Calculated properties

Within transition-state theory on ωB97M(2)//PBE0-D3(BJ), the gas-phase reaction Be(OiPr)2 → BeH(OiPr) + Me2CO (remark: not checked against measurements; the saddle lies below the separated products) is found to have a log10(k∞/s⁻¹) at 200 °C of -4.9, a log10(k∞/s⁻¹) at 300 °C of -1.7 and a log10(k∞/s⁻¹) at 400 °C of 0.5.

Within CCSD(T)//ωB97X-D3(BJ) (ωB97X-V for some structures), gas-phase SiH4 activation by Ru(C6H6) through oxidative addition to yield RuH(C6H6)(SiH3) (remark: the same calculation in ωB97M-V missed its lab check on transition metals' reaction enthalpies) is found to have a ΔrH(298 K) of -183.9 kJ/mol.

Within r²SCAN, mode I cleavage on (310) in ruthenium aluminide (Pm-3m) (separated between two adjacent mixed Ru–Al layers, originally 0.94 Å apart) (remark: r2SCAN probably overstates the clean faces' magnetism) is found to have a rigid-body separation energy E_sep at a crack opening of 1.4 Å of 3.953 J/m2, a rigid-body separation energy E_sep at a crack opening of 1.9 Å of 4.819 J/m2, a rigid-body separation energy E_sep at a crack opening of 2.6 Å of 5.457 J/m2, a rigid-body separation energy E_sep at a crack opening of 3.6 Å of 5.775 J/m2 and an unrelaxed W_sep at large separation of 5.879 J/m2.

Within r²SCAN+rVV10, originally adsorbate-free Ge(100) with buckled dimer rows in p(2×2) order, with 18.8 O nm⁻² added by adsorption (surface area of 1.28 nm² per cell) (remark: a rebuilt layer, which a real surface needn't reach; this method missed its lab check on level shifts) is found to have a HOMO level of the slab relative to vacuum of -6.09 eV and a lowest unoccupied state of the slab, referenced to the vacuum level of -4.64 eV.